{"formula": "4H-polytype SiC(0001̄) covered by H", "case": "neutral B atom on C's site, 0.98 nm² cell", "xc": "HSE06-D3(BJ)//r2SCAN+rVV10", "remark": "r2SCAN+rVV10 missed its lab check", "segregation energy from the fifth atomic layer to the top atomic layer (negative if favourable) [eV]": -0.36, "segregation energy from the fifth to the third atomic layer (negative if favorable) [eV]": -0.06, "segregation energy from the fifth atomic layer to the top atomic layer, with that site's H gone to the gas as ½ H2 (negative if favourable) [eV]": 0.56}
{"formula": "4H-polytype SiC(112̄0) covered by H", "case": "neutral P atom on Si's site, 1.07 nm² cell", "xc": "rev-vdW-DF2//r2SCAN+rVV10", "remark": "r2SCAN+rVV10 missed its lab check", "segregation energy from the fifth atomic layer to the top atomic layer (negative if favourable) [eV]": -0.05, "segregation energy from the fifth atomic layer to the second atomic layer (negative if favourable) [eV]": 0.01, "segregation energy from the fifth to the third atomic layer (negative if favorable) [eV]": 0.02, "segregation energy from the fifth atomic layer to the fourth atomic layer (negative if favourable) [eV]": -0.01, "segregation energy from the fifth atomic layer to the top atomic layer, with that site's H gone to the gas as ½ H2 (negative if favourable) [eV]": -1.56}